DFT results

- β-Si3N4(0001) with 6.0 NH2 and 6.0 NH per nm², then modified (NH2 replaced by Br: 0.7 per nm²), recoil ejection of Br from the surface, single trajectory, Br bonded to 1 surface Si atom and 0.28 Å lower than the highest atom, given 6.064 eV of kinetic energy along the outward normal, 1.50 nm² supercell, T = 0 K: r2SCAN molecular dynamics rise of the Br (at 14.8 fs) 0.55 Å, rise of the Br (at 28.3 fs) 1.02 Å, rise of the Br (at 44.8 fs) 1.54 Å, rise of the Br (at 61.3 fs) 2.03 Å, rise of the Br (at 79.3 fs) 2.52 Å